RhCaO6Br (P312, No. 149), on the lattice of SrRhO6Br | PBEsol | calculated Eg^dir 0.534 eV
NaLiSe (Cmme) | HSE06 | calculated band-gap energy 2.88 eV
Pt3Ga2 (P-3m1) | rSCAN | DOS near EF (about ±0.2 eV) 0.413 states/eV per atom
C8H12O4 (P-1, No. 2), at 8 GPa | r2SCAN+D3(BJ) | direction-averaged hole mass mh (harmonic mean) 1.905 m_e
Al4Ta2Sc (I4/mmm, No. 139), on the lattice of ScTa2Ga4 | HISS+SOC | calculated band-gap energy 0.00 eV
Bi2Sc2Sb2Te9 (Cm, No. 8) | PET-MAD-S 1.6+D3(BJ) (machine-learned potential) | compression modulus 27 GPa
FeY2BiO6 (R3, No. 146) | evGW@r2SCAN (remark: not the ground state) | calculated band-gap energy 3.90 eV
Mg3SeTe2 (I-4m2) | LDA | cell volume per atom 30.2 A^3/atom
InZnSiN3 (Cc, No. 9) | HSE06 | cell volume per atom 11.8 A^3/atom
Ca3N2 (P6_3/mmc, No. 194) | HSE06 | calculated Eg^dir 2.388 eV [expt.: Ca3N2 (α, anti-bixbyite, Ia-3): band gap 1.55 eV]
V2Fe2O7 (C2/c, No. 15) | HSE12s (remark: doubtful) | calculated band-gap energy 1.42 eV
Al3Ga2B3N8 (P-6m2, No. 187) | rev-vdW-DF2 | cell volume per atom 13.4 A^3/atom
C26H12S8 (P-1, No. 2) | HSE06+D3(BJ) | calculated band-gap energy 2.11 eV
Rb4Te3Se (Pm, No. 6), +3% biaxial strain in the (001) plane | PBEsol | effective mass of electrons 0.55 m_e
MnF3 (C2/c, No. 15), spins up-up-down-down | PBEsol | net magnetization 0.00 μB per atom
Co4WNb (F-43m, No. 216) | PBEsol | net magnetization 0.14 μB per atom
Ni4Pt3 (C2/m, No. 12) | mBEEF | net magnetization 0.64 μB per atom
Hf3Mn2Si4 (C2/m, No. 12) | PET-OMat-S (machine-learned potential) | formation energy from the elements -0.65 eV per atom
Pb5Sn3 (P4/mmm) | rev-vdW-DF2 | formation energy from the elements 0.02 eV per atom
Ir2PtPd (P4/mmm) | mBEEF | DOS near EF (about ±0.2 eV) 1.085 states/eV per atom | average vF 4.173 10⁵ m/s
Mo5VGe2 (P-4m2, No. 115) | HSE06 (remark: doubtful: it includes the strain energy of another functional's geometry) | formation energy from the elements -0.25 eV per atom
CoPd2Hf (P4/mmm, No. 123) | LDA | net magnetization 0.17 μB per atom
foordite (Nb2SnO6), -1.2% uniaxial strain along [100] | BEEF-vdW | calculated Eg^dir 1.869 eV
C6H5FN2 (P-1, No. 2), at 1.5 GPa | r2SCAN+D3(BJ) | calculated band-gap energy 3.68 eV